Simulation summary

crystal; space group; method; remark; mixing enthalpy with respect to Pm-3m Mn3AlC and Pm-3m Sc3AlC [meV atom⁻¹]
Al1 C1 Mn1 Sc2; P4/mmm, No. 123; DFT-r2SCAN; doubtful: the cell and its end members may not have kept one structure; 107.2